Calculated properties

Ba₁₆GeO₁₇ (P2₁/m, #11) by DFT-r2SCAN => r2SCAN electronic dielectric constant 4.10
chalcopyrite CdSiAs₂ (I4̄2d, #122), temperature: 300, grain: 50 by DFT-r2SCAN => lattice thermal conductivity along the most conductive direction at 300 K (BTE, r2SCAN) 7.99 W m-1 K-1, mean κ_lat at 300 K with no phonon–isotope scattering (r2SCAN phonon BTE) 7.83 W m-1 K-1, Γ_4ph/Γ_total of heat-carrying phonons at 300 K (r2SCAN, BTE) 13.3 %, MFP below which phonons contribute 50% of κ_lat at 300 K (r²SCAN, BTE) 243.8 nm, κph,a (300 K, r2SCAN BTE) 7.99 W m-1 K-1, lattice thermal conductivity along the b axis at 300 K (BTE, r2SCAN) 7.99 W m-1 K-1
sphalerite (ZnS) by GW (G0W0 from r2SCAN) => theoretical energy band gap 3.73 eV [lab value: band gap 3.7 eV (zincblende, 300 K)]
RhNdSe₃ (Cmcm, #63) by DFT-r2SCAN => mass density 7.49 g/cm3, E_hull (compound itself excluded from the hull) 36 meV per atom, total density of states (TDOS) at EF 0.02 per eV per atom
LiCo4GaO8 (P213) by r2SCAN+U => mass density 5.66 g/cm3, E_hull (compound itself excluded from the hull) 62 meV per atom
BiCsS₂ (C2/c, #15) by DFT-HSE06 => theoretical minimum direct band gap 2.76 eV, theoretical SOC-corrected band gap 2.28 eV [lab value: BiCsS2 (β, CsSbS2 type, P21/c): band gap 1.43 eV]
AlY₂Te₂Cl₅ (C2/m, #12) by DFT-HSE06 => theoretical energy band gap 3.18 eV
ZnBeSeS (R3m), (01-18) surface by r2SCAN+rVV10 => surface energy per unit area 0.71 J/m2